Computed values

vapor-phase conversion of RhCl(PF3)2 to Rh(CH3CH(CH3)O)(PF3)2 by protonolysis with CH3CH(CH3)OH (byproduct HCl); collision-limit rate theory on ωB97M-V//ωB97X-D3(BJ) (remark: this method missed its lab check on rates; no saddle was found, and the real rate may be far lower); log10 of an upper bound on the rate constant in cm³ molecule⁻¹ s⁻¹ (100 °C, high-pressure limit): -22.2; log10 of an upper bound on the rate constant in cm³ molecule⁻¹ s⁻¹ (200 °C, high-pressure limit): -20.0; log10 of an upper bound on the rate constant in cm³ molecule⁻¹ s⁻¹ (300 °C, high-pressure limit): -18.5; log10 of an upper bound on the rate constant in cm³ molecule⁻¹ s⁻¹ (400 °C, high-pressure limit): -17.5